DFT results

According to r2SCAN+rVV10, the band of the C-H stretch of CH3 bonded to N (the higher in wavenumber of 2 such; one mode per cell) at the reacting site after the step Zr-O-H* + Hf(NMe2)4 → Zr-O-Hf(NMe2)3* + HNMe2 (earlier: ZrCl4 binds at O-H and loses Cl as HCl, then H2O replaces the grafted group's Cl with OH, releasing HCl (three times)) on α-cristobalite SiO2(101) slab bearing 4.9 single silanols (≡Si-OH) per square nanometer of surface (lateral cell size 1.6 nm²) (remark: the product may have lower forms) has a mean length of the stretching bonds of 1.098 Å and a Cartesian force constant between the bond's two atoms (along the bond) of 28.3 eV/Å².

According to rev-vdW-DF2, the band of the Hf-O stretch of OH bonded to Hf and In (mixed with the symmetric In-C stretch of CH3 bonded to In; In-O stretch of OH bonded to Hf and In; one mode per cell) at the reacting site after the step O-H* + InMe3 → O-InMe2* + CH4 on hydroxylated (-111) surface of monoclinic HfO2 with 2.3 terminal OH/nm² and 2.3 bridging OH/nm² (lateral cell size 1.3 nm²) (remark: the product may have lower forms) has a mean length of the stretching bonds of 2.125 Å.

At the DFT-PBEsol level, the band of the Si-Cl stretch of Cl bonded to Si (one mode per cell) at the reacting site after the step SiHCl3(g) → SiHCl2* + Cl* (at two neighbouring top atoms (bare Si and bare Si)) on Si(111) surface with all other sites capped by H (lateral cell size 1.2 nm²) (remark: the product may have lower forms) shows a mean length of the stretching bonds of 2.087 Å.

At the r2SCAN+rVV10 level, the band of the antisymmetric Si-N stretch of NH2 bonded to two Si (one mode per cell) at the reacting site before the step N-MoF5* + NH3 → N-MoF4(NH2)* + HF (earlier: MoF6 binds at N-H and loses F as HF; one surface proton had also moved) on β-Si3N4(0001) with 6.0 NH2 and 6.0 NH per nm² (1.5 nm² cell) shows a mean length of the stretching bonds of 1.825 Å and a Cartesian force constant between the bond's two atoms (along the bond) of 9.7 eV/Å².

At the rev-vdW-DF2 level, the band of the antisymmetric Ru-N stretch of NH2 bonded to two Ru (one mode per cell) at the reacting site before the step NH2* → NH* + H* (earlier: NH2 is adsorbed alone) on clean Ru(0001) surface (lateral cell size 1.0 nm²) shows a mean length of the stretching bonds of 2.113 Å.

According to rev-vdW-DF2, the band of the Al-N stretch of NH2 bonded to Al (mixed with the motion of the slab's own bonds; rock of NH2 bonded to Al; 4 modes per cell) at the reacting site before the step N-H* + Hf(NMe2)4 → N-Hf(NMe2)3* + HNMe2 on (10-10) surface of AlN with one NH2 group bonded to each outermost aluminum and one hydrogen atom to each outermost nitrogen (lateral cell size 0.9 nm²) has a mean length of the stretching bonds of 1.844 Å.

At the rev-vdW-DF2 level, the band of the symmetric B-H stretch of BH2 bonded to Ge (one mode per cell) at the reacting site after the step BH3(g) → BH2* + H* (at two bonded surface atoms (bare Ge and bare Ge)) on Ge(110) surface with all other sites capped by H (lateral cell size 1.4 nm²) (remark: the product may have lower forms) shows a mean length of the stretching bonds of 1.199 Å.

At the r2SCAN+rVV10 level, the band of the O-H stretch of OH bonded to Ga (one mode per cell) at the reacting site before the step O-H* + TiCl4 → O-TiCl3* + HCl on a-InGaZnO4 terminated by OH at an areal density of 6.9 nm⁻² (lateral cell size 1.2 nm²) (remark: one small patch, and a learned potential made the glass) shows a mean length of the stretching bonds of 0.961 Å and a Cartesian force constant between the bond's two atoms (along the bond) of 50.2 eV/Å².

According to rev-vdW-DF2, the band of the Si-O stretch of O bonded to two Al and Si (one mode per cell) at the reacting site before the step O-H* + O-SiMe2(NMe2)* → (O)2SiMe2* + HNMe2 (earlier: SiMe2(NMe2)2 binds at O-H and loses NMe2 as HNMe2) on hydroxylated α-Al2O3(0001) with a bridging OH density of 15.3 nm⁻² (lateral cell size 1.4 nm²) has a mean length of the stretching bonds of 1.657 Å.

According to rev-vdW-DF2, the band of the C-H stretch of CH3 bonded to C (the lower in wavenumber of 2 such; one mode per cell) at the reacting site after the step ZnEt2 → ZnEt* + Et* on bare Mo(110) (1.1 nm² cell) (remark: the product may have lower forms) has a mean length of the stretching bonds of 1.165 Å.

According to rev-vdW-DF2, the band of the Ir-H stretch of IrH bonded to 9 Ir and Si (one mode per cell) at the reacting site after the step SiH2Cl* → SiH2* + Cl* (earlier: SiH2Cl2 dissociates at its bond to Cl) on clean Ir(111) surface (lateral cell size 1.0 nm²) (remark: one H had left the Si atom beforehand, which the equation doesn't show; the product may have lower forms) has a mean length of the stretching bonds of 1.613 Å.